1. pristine (100) face of TiN, ordered monolayer of the carboxylic acid C13H26O2 (R-COOH → RCOO* + ½ H2, R = dodecyl), 4.48 molecules per nm², 2 per cell: rev-vdW-DF2 (remark: this kind of calculation missed its lab check) film thickness from the topmost atom of the uncoated substrate to the topmost atom of the monolayer, ignoring hydrogen 15.0 angstrom
2. surface-bound atomic nitrogen on molybdenum (110), 1.8 N atoms/nm², most stable site: r²SCAN+rVV10 on rescaled rev-vdW-DF2 geometries (remark: the same calculation in rev-vdW-DF2 missed its lab check on pure metals) energy of adsorption per nitrogen atom from NH3 gas with 3/2 H2 gas given off (negative for an exothermic process) -0.98 eV